With PBEsol, we obtain for ordered Ga0.5Al0.5As in Pmn2_1 a V/N of 22.8 Å^3/atom.
With PBE+D3(BJ), we obtain for a neutral antimony-on-iodine antisite defect (Sb_{I}) (site 2 of 2) in Sb2SSeI2 in Pmn2_1 (24-atom host supercell) a calculated widest band gap in the vicinity of the Fermi level of 0.559 eV and a calculated gap between the highest occupied and lowest unoccupied levels of 0.559 eV.
With PBEsol, we obtain for the (110) surface of TiNbCu4 in Amm2 (3.8 Å film) an average nearest-neighbor distance of 2.444 Å, a geometric slab thickness excluding atomic radii of 2.956 Å and a smallest interatomic separation of 2.429 Å.
With PBEsol, we obtain for ordered Sc0.5In0.5N in P4/mmm a calculated energy band gap of 0.50 eV.
With PBE, we obtain for the (100) surface plane of silver titanium sulfide Ag4TiS4 in I-42m (thickness t = 5.9 Å) (remark: doubtful: it includes the strain energy of another functional's geometry) a surface energy σ of 0.35 J/m2.
With PW91, we obtain for Au substituting for Ag (site 1 of 3) in Ag2CuSn in Pmm2 (12.5% Au) a DOS within ~0.4 eV of E_F of 0.261 states/eV per atom.
With HSE06@PBE, we obtain for a two-dimensional (2D) nanosheet of InGaSeTe in Cm (1 ML) a calculated energy band gap of 1.96 eV.
Calculations on a thin (001)-oriented layer of hafnium nickel arsenide HfNi4As2 (~8 Å thick, indexed on the ordered crystal's axes, outermost Ni replaced by Fe) with PBE yield an average nearest-neighbor distance of 2.447 Å, a separation of the outermost nuclei along the surface normal of 6.206 Å and a nearest-neighbour distance from a substitution site to the rest of the slab of 2.423 Å.